Computed values

NaCl3 [Pnma]
functional: r²SCAN
magnetization M: 0.00 μ_B/atom

Li2AgAs [#216]
functional: PBE
magnetization M: 0.00 μ_B/atom

Ag2BaTe2 [#62]
functional: r²SCAN
magnetization M: 0.00 μ_B/atom

MgMoO4 [P6422]
functional: PBE
magnetization M: 0.00 μ_B/atom

NaTl3W2O8 [P-3m1]
functional: r²SCAN
magnetization M: 0.00 μ_B/atom

Ac2Ti3O9 [#65]
functional: r²SCAN
magnetization M: 0.00 μ_B/atom

Li2TaSbO6 [#13]
functional: r²SCAN
magnetization M: 0.00 μ_B/atom

Na11Pd2Au7 [C2/m]
functional: r²SCAN
magnetization M: 0.00 μ_B/atom

BaBi2O6 [P-31m]
functional: r2SCANh
magnetization M: 0.00 μ_B/atom

TiFeBN [Cmcm]
functional: r²SCAN
magnetization M: 0.42 μ_B/atom

Cs2CoO3 [#63]
functional: r2SCAN+U+rVV10
magnetization M: 0.00 μ_B/atom

SrCu4Sn2 [#140]
functional: r²SCAN
magnetization M: 0.00 μ_B/atom